Computed values

compound & space group & case & functional & remark & a_iso(¹⁷O) [MHz] & anisotropic ¹⁷O hyperfine coupling constant b (A∥ = a + 2b) [MHz] \\
\hline
HfO2 & Pca21 & Si on Hf's site next to Si on Hf's site, charge -1, spin 1/2, about C1 symmetry, nucleus: O with 1 Si at 1.65 Å and 2 Hf at 2.19 to 2.21 Å, 1.65 Å from the atom with the most spin & r2SCAN on HSE06 geometries & this charge is never the stable one; the electron may be partly the host's own; in a test radical the isotropic part was over 25% off the all-electron value & -73.5 & -12.0 \\